Crystal & Space group & Case & Method & Remark & E_form [eV per atom] \\
\hline
Sc2LuLa3O9 & P3m1 & - & GGA-PBEsol & - & -3.4 \\
Al2NiCu2B2 & Cmmm & - & r²SCAN & doubtful: it includes the strain energy of another functional's geometry & 0.0 \\
Cu4Ge2Se3S3 & Pm & - & SCAN & doubtful: it includes the strain energy of another functional's geometry & -0.2 \\
Zn2SnCdTe4 & C2/m & - & GGA-PBEsol & - & -0.2 \\
CdPb5Se6 & C2/m & - & LDA & doubtful: it includes the strain energy of another functional's geometry & -0.5 \\
Ga2Cr2Er & I4/mmm & - & GGA-PBEsol & - & -0.1 \\
InScY2N4 & I-4m2 & - & GGA-PBEsol & - & -1.4 \\
Fe6TiGe6 & Immm & - & MACE-MPA-0 (machine-learned potential) & - & -0.2 \\
C2H9N4Te4P & Cc & - & HSE06+D3(BJ) & doubtful: it includes the strain energy of another functional's geometry & 0.0 \\
Ge2Zn2S3Te & Cm & - & GAM & doubtful: it includes the strain energy of another functional's geometry & -0.1 \\
WMo2Co2 & I4mm & - & GGA-PBEsol & - & 0.1 \\
CuZnPt2Mn4 & C222 & - & BEEF-vdW & doubtful: it includes the strain energy of another functional's geometry & -0.3 \\
AlTi5ZrP2 & Amm2 & - & r2SCAN-L & doubtful: it includes the strain energy of another functional's geometry & -0.7 \\
ZrICl & P1 & P1 ordering & rVV10 & - & -1.5 \\
BAl3Sb2As2 & Cmm2 & - & vdW-DF-cx & - & -0.1 \\
Pt4ZrHfTi2La2 & C222 & - & GGA-PBEsol & - & -0.8 \\